Simulation summary

Li2C2O4 in P2_1/c / r²SCAN / density ρ 2.20 g/cm^3 / decomposition energy (negative if stable) 59 meV per atom / E_coh per atom 5.43 eV per atom
MgHf2N3 in Pnma / r²SCAN / modulus of rigidity (G) 183 GPa / modulus of elasticity in tension 439 GPa